Computed values

At the vdW-DF2 level, Sb_Ti (site 2 of 2) in monoclinic titanium orthosilicate (TiSiO4) [P2] (1 in every 6 substituted) shows a computed widest gap near the Fermi level of 2.076 eV and a computed gap between filled and empty levels of 0.437 eV.
At the mBJ level, O substituting for N (site 4 of 4) in GeSi2N4 [P21/m] (1 in 16) shows a computed widest gap near the Fermi level of 4.486 eV and a computed gap between filled and empty levels of 0.000 eV.